[DFT (r2SCAN)] FeNiRh2 (space group I-4m2): net magnetic moment μ = 1.32 μ_B/atom